compound; system; theory; remark; isotropic ²⁵Mg hyperfine coupling a [MHz]; axial ²⁵Mg hyperfine coupling b (A∥ = a + 2b) [MHz]
rock-salt MgO; nitrogen substitutional on oxygen (N_O), charge +2, spin 1/2, about C2v symmetry, nucleus: Mg with 5 O at 1.93 to 2.16 Å and 1 N at 1.98 Å, 1.98 Å from the atom with the most spin, mean of 2 alike; DD-PBE0 on HSE06 geometries; "this charge is never the stable one; the isotropic part lacks core polarization"; 2.18; -0.30